Calculated properties

Crystal & Space group & System & Method & Remark & Result \\
\hline
an O vacancy holding one H in amorphous In-Al-Zn oxide (In:Al:Zn = 3:1:2) & - & Fermi level at the conduction band minimum, against ½O2 and ½H2 & HSE06 (relaxed in HSE06) & a learned potential made the glass; not checked against measurements & standard deviation of the defect formation energy across sites (q = +1) 0.61 eV \\
interstitial C near the SiO₂/4H-SiC interfaces on both polar faces (model 3) & - & 4.8 Å into the amorphous SiO2 from interface 1, the Si face, (0001), of 4H-SiC against SiO2, bonded to 1 O + 1 Si at charge +2, bonded to 1 O + 2 Si at charge -2, Fermi level at the VBM of 4H-SiC, against graphite & r2SCAN & one site in one model; includes a wider rearrangement of the stack; its depth differs with its charge; not checked against measurements & formation energy, charge state +1 4.53 eV; formation energy, charge state -1 7.03 eV \\
monoclinic ZrO2 & P21/c & Rh on Zr's site, charge +2, spin 3/2, about C1 symmetry, nucleus: O with 3 Zr at 2.06 to 2.14 Å, 5.25 Å from the atom with the most spin & HSE06 & a lower, rearranged state exists; the sign means little, as η is near 1 & ¹⁷O quadrupole coupling constant -0.47 MHz; nuclear quadrupole coupling asymmetry η 0.94 \\
wurtzite BeO & P63mc & B on Be's site next to a vacancy of Be, charge -1 & r2SCAN & - & net Bader charge of one oxygen atom located 1.0 Å from the centre of the defect -1.66 e; net Bader charge of one oxygen atom located 1.7 Å from the centre of the defect -1.69 e; Be Bader charge averaged over 4 atoms located 2.3 Å from the center of the defect 1.72 e; O Bader charge averaged over 2 atoms located 2.3 Å from the center of the defect -1.68 e; O Bader charge averaged over 2 atoms located 2.6 Å from the center of the defect -1.69 e; net Bader charge of one oxygen atom located 3.0 Å from the centre of the defect -1.69 e \\
Ag₃Sn & Pmmn & D0a, b < c < a, (010)[001] shear, other stress components relaxed & r2SCAN & - & lowest Christoffel eigenvalue ρv² over all propagation directions at 9.6% shear strain 7.3 GPa \\
the reaction NiCl2* → NiCl* + Cl* on Ni-terminated δ-Ni2Si(100) (axes b < a < c) precovered with 13.4 Si per nm² & - & 1.05 nm² cell & harmonic transition-state theory on optB88-vdW//rev-vdW-DF2 & the same calculation in rev-vdW-DF2 missed its lab check on clean surfaces' barriers; the saddle is mainly another motion than the bond's breaking & log10 of the reactive sticking probability at 300 °C 0.0 \\
reaction Al(C2H5)* → Al* + C2H5* on Al/Cu-terminated η2-CuAl(001) (axes b < c < a) & - & - & harmonic transition-state theory on r²SCAN+rVV10//rev-vdW-DF2 & the same calculation in rev-vdW-DF2 missed its lab check on barriers & log₁₀ of the forward rate constant kf (s⁻¹) at 200 °C 8.3; log₁₀ of the forward rate constant kf (s⁻¹) at 300 °C 8.9; log₁₀ of the forward rate constant kf (s⁻¹) at 400 °C 9.4; log10 of the reverse rate coefficient in s⁻¹ per surface site at 300 °C, for unit coverages of the reacting species 7.8 \\
H-terminated Si(111) (one H per surface Si) after addition of 3.5 HF per nm² & - & recoil ejection of SiH2F from the surface, whole SiH₂F group kicked along the outward surface normal, 1 Si–Si bond to the surface, group's Si atom 0.64 Å below the topmost atom, 1.15 nm² cell, 0 K & r²SCAN molecular dynamics & this method missed its lab check on differences between elements' cohesive energies; the threshold for a recoil of one of its atoms alone could be quite different & threshold recoil energy Eth 4.61 eV; ratio of threshold recoil energy to frozen-atom removal energy 1.54 \\
pristine TiC(100) & - & ordered monolayer of the carboxylic acid C5H10O2 (R-COOH → RCOO* + ½ H2, R = butyl), 5.36 molecules/nm², 1 per cell & r²SCAN+rVV10 on rev-vdW-DF2 geometries & not checked against measurements & ΔE_rxn per molecule (vs uncoated surface + gas, negative if favourable) -1.27 eV; bare-surface work function Φ0 4.54 eV \\
gas-phase protolysis InCp + HCl → InCl + CpH & - & - & PBE0-D3(BJ)//ωB97X-D3(BJ) & - & enthalpy of reaction at 298 K -28.0 kJ mol⁻¹ \\
CuAl₂ & I4/mcm & randomly distributed Mg_Al substitutional defects, 6.2 defects per 100 lattice sites, i.e. 9% of the Al sublattice, static lattice, directionally averaged & LDA + Kubo-Greenwood on PBEsol geometries & - & ρ_res 11.0 micro-ohm cm; residual resistivity per unit defect concentration 1.8 μΩ cm per % of sites \\
tellurobismuthite (Bi₂Te₃) & - & Be-for-Bi substitution (Be_Bi), Δμi = 0 for all elements, relative to the elemental phases & rev-vdW-DF2 with HSE06 band edges & not checked against measurements & E_form (EF at midgap) 0.74 eV; favored charge state for the Fermi level at the gap center -1 e \\
gaseous In(NH2)(NHtBu)2 & - & name: amidobis(tert-butylamido)indium & ωB97X-D3(BJ) & - & shortest center-to-ligand In-N distance 2.013 Å; maximum In–N distance (central atom to ligand) 2.028 Å; minimum N-In-N angle 113 °; widest N–In–N angle 124 ° \\
V2N & P-31m & In on V's site, rich limits set by the pure elements or spontaneous vacancies, ignoring other compounds & RPBE on r²SCAN geometries & not checked against measurements & solution energy of In under V-rich conditions, relative to bulk In 4.16 eV; solution energy of In under N-rich conditions, relative to bulk In 2.89 eV \\
clean Ir(111) surface & - & C atom (in C2H6Al; bonded to 3 H and Al) of the adsorbed product of the step AlHMe2 → AlMe2* + H*, surface coverage 0.98 nm⁻² & r²SCAN+rVV10 & the product may have lower forms & d(C–H) 1.09 Å; d(C–Al) 1.94 Å; Δz above the uppermost heavy atom of the adsorbate-free surface 3.8 Å \\
bixbyite In₂O₃ & Ia3̄ & Be-for-In substitution (Be_In), charge 0, spin 1/2, on the In site with 6 O at a mean 2.19 Å, about C1 symmetry, nucleus: In with 6 O at 2.09 to 2.21 Å, 2.18 Å from the atom with the most spin & HSE06 & a lower, rearranged state exists; the isotropic part lacks core polarization & smallest-magnitude principal component of the indium-115 hyperfine interaction -102 MHz; principal ¹¹⁵In hyperfine coupling constant of intermediate magnitude -105 MHz; A(¹¹⁵In) principal value (largest in magnitude) -114 MHz \\